Simulation summary

Formula & Symmetry & Case & Functional & Remark & E$_{surf}$ [J/m^2] \\
\hline
InAl$_{2}$As$_{2}$Sb(100) surface & I-4m2 & 6.3-Å-thick slab & SevenNet-l3i5 (machine-learned potential) & - & 0.52 \\
Ti$_{3}$InN (titanium indium nitride) & C2/m & (010) facet, 6.2-Å-thick slab & vdW-DF-cx & doubtful: it includes the strain energy of another functional's geometry & 2.01 \\
FrMnBr$_{3}$ (francium manganese bromide) & P6$_{3}$/mmc & (10-10) facet, 19.8-Å-thick slab & HSE12s & not the ground state; doubtful: it includes the strain energy of another functional's geometry & 0.08 \\
intermetallic RhAu$_{3}$Cu$_{4}$(100) surface & C2/m & 4.0-Å-thick slab & r2SCAN+SOC & doubtful: it includes the strain energy of another functional's geometry & 1.58 \\
Zr$_{2}$IrPtSi$_{2}$ (zirconium iridium platinum silicide) & Pmn2$_{1}$ & (100) facet, 3.9-Å-thick slab & HSE06 & doubtful: it includes the strain energy of another functional's geometry & 2.44 \\
Ag$_{2}$SiSe$_{3}$(100) surface & Cmc2$_{1}$ & 12.0-Å-thick slab & PBEsol & - & 0.11 \\
SrZn3 & Pmmn & (100) surface, 8.6 Å film & r2SCAN+SOC & - & 0.85 \\
intermetallic Sc$_{5}$Co(100) surface & C2/m & 5.1-Å-thick slab & PET-OMat-S (machine-learned potential) & - & 0.87 \\